First-principles data

TaW3 [Ama2]; r2SCAN; average volume per atom: 16.7 A^3/atom
PbSn$_3$O$_4$ [Cm], at p = 2 GPa; rev-vdW-DF2; average volume per atom: 17.1 A^3/atom